DFT results

HSE06 ΔSCF on r²SCAN+rVV10 geometries gives an Al atom (in CH3Al; bonded to C, and to 3 O of the surface) of the adsorbed product of the step O-H* + O-AlMe2* → (O)2AlMe* + CH4 (earlier: AlMe3 monomer binds at O-H and loses Me as CH4) on a-Ta2O5 (4.7 OH/nm²) (areal coverage of 0.79 per square nanometer) (remark: its lab check passed, but had no case like this; one small patch, and a learned potential made the glass; the surface is metastable, as it has a lower form; its calibration, in a metal, may not carry over; the product may have lower forms) a core-level Al 2p3/2 binding energy (from the vacuum level of the adsorbate-free surface, calibrated to one measured line) of 78.48 eV.
r²SCAN ΔSCF on r²SCAN+rVV10 geometries gives a surface Al atom (bonded to 3 N; 1.9 Å below the adsorbate-free surface's top heavy atom) beside intact adsorbed ZnEt2 on AlN(0001), with three F for every four top Al atoms (coverage 1.00 per nm²) (remark: its lab check passed, but had no case like this; the slab has an unscreened polarization field; the slab's own field lowers the top's lines by roughly 0.55 eV against the substrate's; its calibration, in a metal, may not carry over; at best metastable, as a reacted form is lower; a bond of the surface opens) a core-level Al 2p3/2 binding energy (from the vacuum level of the adsorbate-free surface, calibrated to one measured line) of 80.75 eV.
r²SCAN ΔSCF on r²SCAN+rVV10 geometries gives an Al atom (bonded to O and 2 C, and to 2 Cu of the surface) of intact adsorbed AlMe2(OiPr) on bare Cu(111) (coverage 0.67 per nm²) (remark: its lab check passed, but had no case like this; its calibration, in a metal, may not carry over) a core-level Al 2p3/2 binding energy (from the Fermi level, calibrated to one measured line) of 72.30 eV.
r²SCAN ΔSCF on r²SCAN+rVV10 geometries gives a surface Al atom (bonded to 3 O, and to Cl of the adsorbate; 0.3 Å above the adsorbate-free surface's top heavy atom) beside intact adsorbed WOCl4 on pristine (0001) facet of α-phase Al2O3 (areal coverage of 0.73 per square nanometer) (remark: its lab check passed, but had no case like this; partly dissociated, with a bond stretched by over 18%; its calibration, in a metal, may not carry over; at best metastable, as a reacted form is lower; a bond of the surface opens) a core-level Al 2p3/2 binding energy (from the vacuum level of the adsorbate-free surface, calibrated to one measured line) of 78.86 eV.
PBEsol ΔSCF on r²SCAN+rVV10 geometries predicts that an Al atom (in C2H6Al; bonded to 2 C, and to Ge of the surface) of the adsorbed product of the step Ge-H* + AlMe3 → Ge-AlMe2* + CH4 on (2×1)-reconstructed Ge(100) surface with each dimer atom capped by one H (areal coverage of 0.78 per square nanometer) (remark: its lab check passed, but had no case like this; its calibration, in a metal, may not carry over; the product may have lower forms) has a core-level Al 2p3/2 binding energy (from the vacuum level of the adsorbate-free surface, calibrated to one measured line) of 77.94 eV.
r²SCAN ΔSCF on r²SCAN+rVV10 geometries gives a surface Al atom (bonded to 6 Al, and to Cl of the adsorbate; 0.3 Å above the adsorbate-free surface's top heavy atom) beside the adsorbed product of the step TaCl5 → TaCl4* + Cl* on pristine Al(111) (areal coverage of 0.91 per square nanometer) (remark: its lab check passed, but had no case like this; the product may have lower forms) a core-level Al 2p3/2 binding energy (from the Fermi level, calibrated to one measured line) of 73.04 eV, a core-level Al 2p3/2 binding-energy shift (relative to the substrate's own line) of 0.39 eV, an initial-state part of the Al 2p3/2 shift (relative to the substrate's own line) of 0.29 eV and a final-state (screening) part of the Al 2p3/2 shift (relative to the substrate's own line) of 0.10 eV.
PBEsol ΔSCF on r²SCAN+rVV10 geometries predicts that an Al atom (in C2H6Al; bonded to 2 C, and to Br of the surface) of reacted AlMe3 (split into C2H6AlBr (with Br from the slab, with no bond to the surface) and CH3 (on Si)) on Si(100)-(2×1), with one Br on each dimer atom (coverage 0.85 per nm²) (remark: its lab check passed, but had no case like this; its calibration, in a metal, may not carry over; other products may be lower) has a core-level Al 2p3/2 binding energy (from the vacuum level of the adsorbate-free surface, calibrated to one measured line) of 79.03 eV.